First-principles data

Calculations on NbVO5 (No. 2) with PET-OMAD-S (machine-learned potential) (remark: doubtful: the cell and its end members may not have kept one structure) yield a ΔH_mix relative to Nb2O5 (C2/m) and V2O5 (C2/m) of 22.19 meV atom⁻¹.